Calculated properties

An O atom (neighbours Ga at 1.87 Å (which has 4 O), Zn at 2.01 Å (4 O), In at 2.14 Å (5 O), In at 2.43 Å (5 O)) in low-density amorphous structure of InGaZnO4 at 5.53 grams per cubic centimetre (defect-free, quenched sample 4, 1 eV broadening, energy scale calibrated to ZnO's measured peak) was studied in r²SCAN with half a core hole (remark: not checked against measurements; a learned potential made the glass), where its X-ray absorption cross-section σ at O K-edge peak 1 of 2 equals 1.17 Mb and its O K-edge absorption cross section at the 2nd of 2 peaks equals 1.02 Mb.
Within r²SCAN ΔSCF on r²SCAN+rVV10 geometries, a C atom (bonded to H and 2 C; one of 3 alike) of intact adsorbed pyridine on dehydrated a-SiO2 surface carrying free OH groups (1.4 per nm²) alongside strained, exposed Si atoms (coverage 0.69 per nm²) (remark: not checked against measurements; one small patch, and a learned potential made the glass; the surface is metastable, as it has a lower form; less sure, as electrons probably drifted into a level that the hole pulls down) is found to have a core-level C 1s binding-energy shift (relative to C bonded to H and 2 C in gaseous pyridine, 1.39 and 1.39 Å from its heavy neighbours) of 1.29 eV and a final-state (screening) part of the C 1s shift (relative to C bonded to H and 2 C in gaseous pyridine, 1.39 and 1.39 Å from its heavy neighbours) of -0.72 eV.